Calculated properties

At the ωB97M-V//ωB97X-D3(BJ) level, gaseous Ni(NH2)2 (name: diamidonickel) (remark: not checked against measurements; a ground state's spin is unsure; spin-contaminated) shows an adiabatic ionisation potential (AIP) of 8.35 eV.
According to r²SCAN on r²SCAN+rVV10 geometries, a C atom (bonded to 2 H and 2 C; one of 2 alike) of gaseous trimethyl(pyrrolidino)silane (SiMe3(NC4H8)) (isolated, in vacuum) has an initial-state Bader charge of C (no core hole) of 0.02 e and a Bader charge on C in the core-hole state, including the charge of the hole of -1.09 e.